1. free-standing rutile (P42/mnm) GeO$_{2}$(110) slab with 6 cation layers, 2×1 in-plane supercell, unpassivated: one-shot HSE06 on r2SCAN+rVV10 orbitals and geometries (remark: this method missed its lab check; the k-mesh can miss a band edge) ionisation energy (from the bulk band edge, mean of both faces) 9.39 eV